Compound	Case	Theory	Remark	Result
thermal ALD of ZrSi2 on Si-terminated ZrSi2(021) (setting with c < a < b) by sequential exposure to Zr(N(CH3)2)4 and then Si2H6	doses: 10 Pa for 2 s then 100 Pa for 10 s, with 5 s purges	a mean-field microkinetic model on RPBE//rev-vdW-DF2 (worse than guessing on published processes)	this model missed its lab check; growth from the precursor alone may be false; the model has no sink for the precursor's carbon, so any that stays limits growth; no growth of ZrSi2; that may be false, as this functional puts deposition too far uphill	net Si atom uptake per ALD cycle at 100 °C 0.00 atoms/nm²; net Zr atom uptake per ALD cycle at 100 °C 0.00 atoms/nm²; net Si atom uptake per ALD cycle at 200 °C 0.00 atoms/nm²; net Zr atom uptake per ALD cycle at 200 °C 0.00 atoms/nm²; net Si atom uptake per ALD cycle at 300 °C 0.00 atoms/nm²; net Zr atom uptake per ALD cycle at 300 °C 0.00 atoms/nm²
thermal ALD of TiSi2 on Si/Ti-terminated C54-TiSi2(131) (axes a < b < c) from TiCpCl3, then SiH2Cl2	doses: 10 Pa for 2 s then 100 Pa for 10 s, with 5 s purges	a mean-field microkinetic model on r2SCAN+rVV10//rev-vdW-DF2 (worse than guessing on published processes)	this model missed its lab check; the model has no sink for the precursor's carbon, so any that stays limits growth; some by-products' volatility is assumed; saturation is unsure, as dense layers rebuild the surface; no growth of TiSi2, with solid SiC favoured; that may be false, as this functional puts deposition too far uphill; not yet steady	net Si atom uptake per ALD cycle at 400 °C 0.00 atoms/nm²; net Ti atom uptake per ALD cycle at 400 °C 0.00 atoms/nm²
Ti5Si3 film grown by thermal ALD from sequential TiF4 and SiH2Cl2 exposures, in that order, on Si/Ti-terminated Ti5Si3(0001)	doses: 10 Pa for 2 s then 100 Pa for 10 s, with 5 s purges	a mean-field microkinetic model on rev-vdW-DF2 (worse than guessing on published processes)	this model missed its lab check; some by-products' volatility is assumed; etching; that may be false, as this functional puts deposition too far uphill; the amount may depend on the film's assumed reach	net Si atom uptake per ALD cycle at 300 °C -5.4 atoms/nm²; net Ti atom uptake per ALD cycle at 300 °C -9.0 atoms/nm²; net Si atom uptake per ALD cycle at 400 °C -5.6 atoms/nm²; net Ti atom uptake per ALD cycle at 400 °C -9.4 atoms/nm²